{"formula": "CuAu-ordered AlAs2Ga", "sg": "P-4m2", "case": "W-for-Ga substitution (W_Ga), chemically ordered alloy", "xc": "r²SCAN", "remark": "this charge state isn't settled", "shortest W–As separation, defect charge 0 [Å]": 2.45, "W dopant offset from the lattice site at q = 0 [Å]": 0.01, "shortest W–As separation, defect charge -1 [Å]": 2.44, "W dopant offset from the lattice site at q = -1 [Å]": 0.01}